DFT results

formula; functional; remark; refractive index at 633 nm
La/Sr-doped Al2O3 glass (12 cation % La and 10 cation % Sr); r²SCAN with HSE06's shift; a learned potential made the glass; 1.725
Si0.375C0.403N0.222:H glass (28 at.% H, 2.484 g/cc); r²SCAN with HSE06's shift; "a learned potential made the glass; this method failed a lab check: refractive index"; 2.178
amorphous In48Ga32Sn20 oxide; r²SCAN with HSE06's shift; a learned potential made the glass; 2.058
Si0.221B0.147C0.632:H glass (32 at.% H, 2.327 g/cc); r²SCAN with HSE06's shift; "a learned potential made the glass; this method failed a lab check: refractive index"; 2.351
B0.828N0.172:H glass (42 at.% H, 2.148 g/cc); r²SCAN with HSE06's shift; "a learned potential made the glass; this method failed a lab check: refractive index"; 2.815
amorphous In32Sn28Zn20Zr20 oxide; r²SCAN with HSE06's shift; a learned potential made the glass; 2.088
Zn29.8Sn10.9Ga3.1O56.2 glass; r²SCAN with HSE06's shift; a learned potential made the glass; 2.066
46.8ZnO–36.3SnO2–10.5In2O3–6.4Al2O3 glass (mol%); r²SCAN with HSE06's shift; a learned potential made the glass; 2.021
ITZO glass (In:Sn:Zn = 34:34:32); r²SCAN with HSE06's shift; a learned potential made the glass; 2.111